Computed values

Within scalar-relativistic LDA, an isolated system of one neutral platinum atom and one neutral mercury atom (lowest-energy electronic solution found, vs. two non-interacting atoms) (remark: not checked against measurements) is found to have an E_int at R = 1 Å of 357.4 eV and an E_int at R = 1.1 Å of 228.2 eV. an isolated system of one neutral potassium atom and one neutral vanadium atom (lowest-energy electronic solution found, vs. two non-interacting atoms) was studied in scalar-relativistic LDA (remark: not checked against measurements), where its E_int at R = 1.1 Å equals 49.35 eV, its E_int at R = 1.2 Å equals 32.58 eV, its E_int at R = 1.3 Å equals 21.37 eV, its E_int at R = 1.4 Å equals 13.79 eV, its E_int at R = 1.5 Å equals 8.701 eV and its E_int at R = 1.6 Å equals 5.360 eV. an isolated pair of neutral Zn and Cd atoms (lowest electronic state found, relative to the separate atoms) was studied in scalar-relativistic CCSD(T) (remark: not checked against measurements), where its E_int at R = 0.9 Å equals 259.1 eV, its E_int at R = 1 Å equals 167.0 eV, its E_int at R = 1.1 Å equals 106.9 eV, its E_int at R = 1.2 Å equals 68.05 eV, its E_int at R = 1.3 Å equals 43.96 eV and its E_int at R = 1.4 Å equals 28.82 eV. an isolated system of one neutral germanium atom and one neutral bismuth atom (lowest-energy electronic solution found, vs. two non-interacting atoms) was studied in scalar-relativistic CCSD(T) (remark: not checked against measurements; lacks spin-orbit coupling, which matters here), where its E_int at R = 1.1 Å equals 141.7 eV, its E_int at R = 1.2 Å equals 90.19 eV, its E_int at R = 1.3 Å equals 57.96 eV, its E_int at R = 1.4 Å equals 37.28 eV, its E_int at R = 1.5 Å equals 23.71 eV and its E_int at R = 1.6 Å equals 14.67 eV. an isolated pair of neutral Si and W atoms (lowest electronic state found, relative to the separate atoms) was studied in scalar-relativistic LDA (remark: not checked against measurements; lacks spin-orbit coupling, which matters here), where its E_int at R = 1.5 Å equals 9.121 eV, its E_int at R = 1.6 Å equals 4.145 eV, its E_int at R = 1.8 Å equals -1.294 eV, its E_int at R = 2 Å equals -3.621 eV and its E_int at R = 2.2 Å equals -4.120 eV. an isolated system of one neutral chlorine atom and one neutral titanium atom (lowest-energy electronic solution found, vs. two non-interacting atoms) was studied in scalar-relativistic MP2 (remark: not checked against measurements), where its E_int at R = 2 Å equals -3.703 eV. an isolated pair of neutral H and Os atoms (lowest electronic state found, relative to the separate atoms) was studied in scalar-relativistic CCSD(T) (remark: not checked against measurements; lacks spin-orbit coupling, which matters here), where its E_int at R = 1 Å equals 6.080 eV, its E_int at R = 1.1 Å equals 2.156 eV, its E_int at R = 1.2 Å equals -0.221 eV and its E_int at R = 1.3 Å equals -1.603 eV. Within scalar-relativistic ωB97M-V, an isolated system of one neutral sulfur atom and one neutral barium atom (lowest-energy electronic solution found, vs. two non-interacting atoms) (remark: not checked against measurements) is found to have an E_int at R = 1.2 Å of 78.69 eV, an E_int at R = 1.3 Å of 52.66 eV, an E_int at R = 1.4 Å of 34.30 eV, an E_int at R = 1.5 Å of 22.00 eV, an E_int at R = 1.6 Å of 13.67 eV and an E_int at R = 1.8 Å of 3.812 eV. an isolated system of one neutral iron atom and one neutral germanium atom (lowest-energy electronic solution found, vs. two non-interacting atoms) was studied in scalar-relativistic LDA (remark: not checked against measurements), where its E_int at R = 0.6 Å equals 707.8 eV, its E_int at R = 0.7 Å equals 421.1 eV, its E_int at R = 0.8 Å equals 254.9 eV, its E_int at R = 0.9 Å equals 154.0 eV, its E_int at R = 1 Å equals 92.90 eV and its E_int at R = 1.1 Å equals 55.63 eV. an isolated system of one neutral krypton atom and one neutral zirconium atom (lowest-energy electronic solution found, vs. two non-interacting atoms) was studied in scalar-relativistic ωB97M-V (remark: not checked against measurements), where its E_int at R = 2.2 Å equals 2.279 eV, its E_int at R = 2.4 Å equals 1.077 eV, its E_int at R = 2.6 Å equals 0.535 eV, its E_int at R = 2.8 Å equals 0.304 eV and its E_int at R = 3 Å equals 0.198 eV. Within scalar-relativistic LDA, an isolated system of one neutral lithium atom and one neutral mercury atom (lowest-energy electronic solution found, vs. two non-interacting atoms) (remark: not checked against measurements) is found to have an E_int at R = 0.125 Å of 9860.5 eV, an E_int at R = 0.15 Å of 6997.8 eV, an E_int at R = 0.2 Å of 3878.7 eV, an E_int at R = 0.25 Å of 2388.4 eV, an E_int at R = 0.3 Å of 1578.2 eV and an E_int at R = 0.35 Å of 1084.0 eV. Within scalar-relativistic Hartree-Fock, an isolated system of one neutral boron atom and one neutral barium atom (lowest-energy electronic solution found, vs. two non-interacting atoms) (remark: not checked against measurements) is found to have an E_int at R = 1.6 Å of 6.914 eV, an E_int at R = 1.8 Å of 3.173 eV, an E_int at R = 2 Å of 1.217 eV and an E_int at R = 2.2 Å of -0.002 eV. an isolated system of one neutral argon atom and one neutral copper atom (lowest-energy electronic solution found, vs. two non-interacting atoms) was studied in scalar-relativistic Hartree-Fock (remark: not checked against measurements), where its E_int at R = 1.8 Å equals 3.175 eV, its E_int at R = 2 Å equals 1.777 eV, its E_int at R = 2.2 Å equals 1.134 eV, its E_int at R = 2.4 Å equals 0.806 eV, its E_int at R = 2.6 Å equals 0.617 eV and its E_int at R = 2.8 Å equals 0.481 eV. Within scalar-relativistic ωB97M-V, an isolated system of one neutral helium atom and one neutral chlorine atom (lowest-energy electronic solution found, vs. two non-interacting atoms) (remark: not checked against measurements) is found to have an E_int at R = 0.6 Å of 67.65 eV, an E_int at R = 0.7 Å of 39.97 eV, an E_int at R = 0.8 Å of 25.16 eV, an E_int at R = 0.9 Å of 17.06 eV, an E_int at R = 1 Å of 12.00 eV and an E_int at R = 1.1 Å of 8.519 eV. Within scalar-relativistic MP2, an isolated pair of neutral B and Hf atoms (lowest electronic state found, relative to the separate atoms) (remark: not checked against measurements) is found to have an E_int at R = 0.5 Å of 559.6 eV and an E_int at R = 0.6 Å of 313.6 eV. Within scalar-relativistic PBE0, an isolated system of one neutral iron atom and one neutral nickel atom (lowest-energy electronic solution found, vs. two non-interacting atoms) (remark: not checked against measurements) is found to have an E_int at R = 0.6 Å of 592.2 eV, an E_int at R = 0.7 Å of 325.9 eV, an E_int at R = 0.8 Å of 188.8 eV, an E_int at R = 0.9 Å of 111.8 eV, an E_int at R = 1 Å of 66.83 eV and an E_int at R = 1.1 Å of 40.04 eV. an isolated system of one neutral molybdenum atom and one neutral barium atom (lowest-energy electronic solution found, vs. two non-interacting atoms) was studied in scalar-relativistic ωB97M-V (remark: not checked against measurements), where its E_int at R = 0.8 Å equals 650.2 eV, its E_int at R = 0.9 Å equals 414.2 eV, its E_int at R = 1 Å equals 270.5 eV, its E_int at R = 1.1 Å equals 176.7 eV, its E_int at R = 1.2 Å equals 117.1 eV and its E_int at R = 1.3 Å equals 77.31 eV. Within scalar-relativistic ωB97M-V, an isolated system of one neutral silicon atom and one neutral nickel atom (lowest-energy electronic solution found, vs. two non-interacting atoms) (remark: not checked against measurements) is found to have an E_int at R = 1.8 Å of -1.890 eV. Within scalar-relativistic r²SCAN, an isolated system of one neutral nickel atom and one neutral krypton atom (lowest-energy electronic solution found, vs. two non-interacting atoms) (remark: not checked against measurements) is found to have an E_int at R = 0.6 Å of 903.4 eV, an E_int at R = 0.7 Å of 528.1 eV, an E_int at R = 0.8 Å of 299.0 eV, an E_int at R = 0.9 Å of 173.2 eV, an E_int at R = 1 Å of 104.2 eV and an E_int at R = 1.1 Å of 64.53 eV. an isolated system of one neutral helium atom and one neutral zirconium atom (lowest-energy electronic solution found, vs. two non-interacting atoms) was studied in scalar-relativistic MP2 (remark: not checked against measurements), where its E_int at R = 2.2 Å equals 0.439 eV and its E_int at R = 2.4 Å equals 0.364 eV. Within scalar-relativistic LDA, an isolated system of one neutral boron atom and one neutral carbon atom (lowest-energy electronic solution found, vs. two non-interacting atoms) (remark: not checked against measurements) is found to have an E_int at R = 0.25 Å of 501.6 eV, an E_int at R = 0.3 Å of 333.0 eV, an E_int at R = 0.35 Å of 230.2 eV, an E_int at R = 0.4 Å of 165.1 eV, an E_int at R = 0.45 Å of 122.4 eV and an E_int at R = 0.5 Å of 93.28 eV. an isolated system of one neutral ruthenium atom and one neutral mercury atom (lowest-energy electronic solution found, vs. two non-interacting atoms) was studied in scalar-relativistic LDA (remark: not checked against measurements), where its E_int at R = 0.4 Å equals 7925.3 eV, its E_int at R = 0.45 Å equals 5515.0 eV, its E_int at R = 0.5 Å equals 3941.4 eV, its E_int at R = 0.6 Å equals 2165.0 eV, its E_int at R = 0.7 Å equals 1250.8 eV and its E_int at R = 0.8 Å equals 734.1 eV. Within scalar-relativistic PBE0, an isolated system of one neutral helium atom and one neutral thallium atom (lowest-energy electronic solution found, vs. two non-interacting atoms) (remark: not checked against measurements; lacks spin-orbit coupling, which matters here) is found to have an E_int at R = 0.6 Å of 163.5 eV, an E_int at R = 0.7 Å of 99.95 eV, an E_int at R = 0.8 Å of 63.55 eV, an E_int at R = 0.9 Å of 41.32 eV, an E_int at R = 1 Å of 27.23 eV and an E_int at R = 1.1 Å of 18.16 eV. an isolated system of one neutral germanium atom and one neutral ruthenium atom (lowest-energy electronic solution found, vs. two non-interacting atoms) was studied in scalar-relativistic ωB97M-V (remark: not checked against measurements), where its E_int at R = 0.7 Å equals 637.3 eV, its E_int at R = 0.8 Å equals 385.6 eV, its E_int at R = 0.9 Å equals 241.5 eV, its E_int at R = 1 Å equals 152.8 eV, its E_int at R = 1.1 Å equals 96.48 eV and its E_int at R = 1.2 Å equals 59.94 eV. an isolated system of one neutral hydrogen atom and one neutral magnesium atom (lowest-energy electronic solution found, vs. two non-interacting atoms) was studied in scalar-relativistic Hartree-Fock (remark: not checked against measurements), where its E_int at R = 1.2 Å equals 1.332 eV, its E_int at R = 1.3 Å equals 0.243 eV and its E_int at R = 1.4 Å equals -0.453 eV. an isolated pair of neutral Ar and Ru atoms (lowest electronic state found, relative to the separate atoms) was studied in scalar-relativistic PBE0 (remark: not checked against measurements), where its E_int at R = 3.25 Å equals 0.045 eV. an isolated pair of neutral Kr and Sr atoms (lowest electronic state found, relative to the separate atoms) was studied in scalar-relativistic CCSD(T) (remark: not checked against measurements), where its E_int at R = 4 Å equals 0.053 eV. an isolated system of one neutral antimony atom and one neutral iodine atom (lowest-energy electronic solution found, vs. two non-interacting atoms) was studied in scalar-relativistic LDA (remark: not checked against measurements), where its E_int at R = 0.35 Å equals 9742.1 eV, its E_int at R = 0.4 Å equals 6829.5 eV, its E_int at R = 0.45 Å equals 4932.7 eV, its E_int at R = 0.5 Å equals 3646.3 eV, its E_int at R = 0.6 Å equals 2049.6 eV and its E_int at R = 0.7 Å equals 1210.8 eV. an isolated system of one neutral chlorine atom and one neutral platinum atom (lowest-energy electronic solution found, vs. two non-interacting atoms) was studied in scalar-relativistic PBE0 (remark: not checked against measurements; lacks spin-orbit coupling, which matters here), where its E_int at R = 1.6 Å equals 3.832 eV, its E_int at R = 1.8 Å equals -1.433 eV and its E_int at R = 2 Å equals -3.104 eV. an isolated system of one neutral selenium atom and one neutral krypton atom (lowest-energy electronic solution found, vs. two non-interacting atoms) was studied in scalar-relativistic ωB97M-V (remark: not checked against measurements), where its E_int at R = 0.7 Å equals 618.4 eV, its E_int at R = 0.8 Å equals 372.6 eV, its E_int at R = 0.9 Å equals 238.3 eV, its E_int at R = 1 Å equals 157.9 eV, its E_int at R = 1.1 Å equals 106.1 eV and its E_int at R = 1.2 Å equals 71.39 eV. an isolated system of one neutral zinc atom and one neutral molybdenum atom (lowest-energy electronic solution found, vs. two non-interacting atoms) was studied in scalar-relativistic r²SCAN (remark: not checked against measurements), where its E_int at R = 0.7 Å equals 580.6 eV, its E_int at R = 0.8 Å equals 339.6 eV, its E_int at R = 0.9 Å equals 209.2 eV, its E_int at R = 1 Å equals 133.2 eV, its E_int at R = 1.1 Å equals 85.98 eV and its E_int at R = 1.2 Å equals 56.03 eV. Within scalar-relativistic MP2, an isolated pair of neutral N and Si atoms (lowest electronic state found, relative to the separate atoms) (remark: not checked against measurements) is found to have an E_int at R = 0.4 Å of 506.5 eV, an E_int at R = 0.45 Å of 365.9 eV, an E_int at R = 0.5 Å of 270.7 eV, an E_int at R = 0.6 Å of 158.3 eV, an E_int at R = 0.7 Å of 99.63 eV and an E_int at R = 0.8 Å of 64.56 eV.